With MGGAC, we obtain for Cd₂In₃MnS₈ in #166 a reflectance at 589 nm of 15.02 %, a n(589 nm) of 2.246, an imaginary part of the refractive index at 589 nm of 0.189, a n(193 nm) of 2.405 and an imaginary part of the refractive index at 193 nm of 1.362.
Calculations on HfSe3 in P21/m (-3% biaxial strain in the (001) plane) with r²SCAN (remark: doubtful: the smearing may have much effect on the result) yield a reflectance at 589 nm of 33.73 %, a n(589 nm) of 3.340 and an imaginary part of the refractive index at 589 nm of 1.151.